Simulation summary

[r²SCAN+rVV10] Ag3AlO3 in R32 (remark: doubtful: the average over energy may be far from the value at the Fermi level itself, and can even change the other way): density of states within about 0.2 eV of the Fermi level = 0.354 states/eV per atom
[r²SCAN] Ti2CN in P4/mmm: density of states within about 0.2 eV of the Fermi level = 0.303 states/eV per atom, mean Fermi velocity = 6.276 10⁵ m/s